Calculated properties

At the r²SCAN level, ScNi₂Sb [Fm-3m] shows a magnetic moment of 0.00 Bohr magnetons per atom.